1. the gas-phase reaction Hf(NMe2)3(StBu) → Hf(NMe2)3(SH) + Me2C=CH2: ωB97M(2)//PBE0-D3(BJ) (remark: not checked against measurements) molar enthalpy of reaction, Δ_rH_m, at 298 K 67.9 kJ mol⁻¹
2. vapor-phase SiH2 insertion into a bond of WCl5 producing W(SiH2Cl)Cl4: CCSD(T)//ωB97X-D3(BJ) (remark: the same calculation in ωB97M-V missed its lab check on transition metals' reaction enthalpies; strong spin-orbit coupling is left out; the bond is only partly broken in the product) H(products) − H(reactants) at 298 K -249.1 kJ mol⁻¹
3. the gas-phase ligand exchange Cu(Me-amd) + Si2H6 → CuH + CH3NC(CH3)N(CH3)SiH2SiH3, Me-amd: N,N'-dimethylacetamidinate: PW6B95-D3(BJ)//ωB97X-D3(BJ) (remark: not checked against measurements) H(products) − H(reactants) at 298 K -11.4 kJ mol⁻¹
4. the gas-phase reaction Al(CH3CH(CH2)CH3)2(Me-amd) → AlH(CH3CH(CH2)CH3)(Me-amd) + CH3C(CH2)CH3, Me-amd: N,N'-dimethylacetamidinate: optB88-vdW//PBE0-D3(BJ) (remark: not checked against measurements) 298 K enthalpy of reaction 93.7 kJ mol⁻¹
5. the gas-phase oxidative addition Ir(CH2CHCH2)(CO)2 + SiH2Cl2 → IrH(CH2CHCH2)(SiHCl2)(CO)2: ωB97M-V//ωB97X-D3(BJ) (remark: this method missed its lab check on transition metals' reaction enthalpies) H(products) − H(reactants) at 298 K -107.6 kJ mol⁻¹, Gibbs free energy of reaction at 100 °C and 1 bar -42.1 kJ mol⁻¹, Gibbs free energy of reaction at 200 °C and 1 bar -23.9 kJ mol⁻¹, Gibbs free energy of reaction at 300 °C and 1 bar -5.8 kJ mol⁻¹, Gibbs free energy of reaction at 400 °C and 1 bar 12.2 kJ mol⁻¹
6. gas-phase protolysis Ru(EtCp)(dmpd) + HCOOH → Ru(EtCp)(HCOO) + Hdmpd, Hdmpd: 2,4-dimethyl-1,3-pentadiene, dmpd: 2,4-dimethylpentadienyl: PW6B95-D3(BJ)//ωB97X-D3(BJ) (remark: the same calculation in ωB97M-V missed its lab check on transition metals' reaction enthalpies) H(products) − H(reactants) at 298 K 107.9 kJ mol⁻¹
7. gas-phase oxidative addition IrCp(CO) + SiH4 → IrH(SiH3)Cp(CO): CCSD(T)//ωB97X-D3(BJ) (remark: the same calculation in ωB97M-V missed its lab check on transition metals' reaction enthalpies; strong spin-orbit coupling is left out) H(products) − H(reactants) at 298 K -305.0 kJ mol⁻¹
8. gas-phase reaction Al(NMe2)3 → AlH(NMe2)2 + MeN=CH2: ωB97M-V//PBE0-D3(BJ) (remark: not checked against measurements) molar enthalpy of reaction, Δ_rH_m, at 298 K 168.2 kJ mol⁻¹, reaction Gibbs energy, ΔrG, at T = 298 K and p = 1 bar 113 kJ mol⁻¹, reaction Gibbs energy, ΔrG, at T = 500 K and p = 1 bar 75 kJ mol⁻¹, reaction Gibbs energy, ΔrG, at T = 700 K and p = 1 bar 36 kJ mol⁻¹
9. gas-phase formation of MoO2ClI and Al(CH3)2I from MoO2I2 and Al(CH3)2Cl via ligand exchange: ωB97M-V//ωB97X-D3(BJ) (remark: not checked against measurements) H(products) − H(reactants) at 298 K 12.6 kJ mol⁻¹, Gibbs free energy of reaction at 100 °C and 1 bar 9.8 kJ mol⁻¹, Gibbs free energy of reaction at 200 °C and 1 bar 8.9 kJ mol⁻¹, Gibbs free energy of reaction at 300 °C and 1 bar 8.1 kJ mol⁻¹, Gibbs free energy of reaction at 400 °C and 1 bar 7.2 kJ mol⁻¹
10. gas-phase reaction Al(tBu)3 → AlH(tBu)2 + Me2C=CH2: r²SCAN-D4//PBE0-D3(BJ) (remark: not checked against measurements) molar enthalpy of reaction, Δ_rH_m, at 298 K 79.9 kJ mol⁻¹
11. gas-phase reaction Al(C2H5)2(MeCp) → Al(C2H5)(MeCp) + C2H5: r²SCAN+rVV10//PBE0-D3(BJ) (remark: not checked against measurements) 298 K enthalpy of reaction 268.2 kJ mol⁻¹
12. the gas-phase reaction Nb(NMe2)5 + NH3 → Nb(NH2)(NMe2)4 + HNMe2: r²SCAN-D4//PBE0-D3(BJ) (remark: not checked against measurements) molar enthalpy of reaction, Δ_rH_m, at 298 K -0.5 kJ mol⁻¹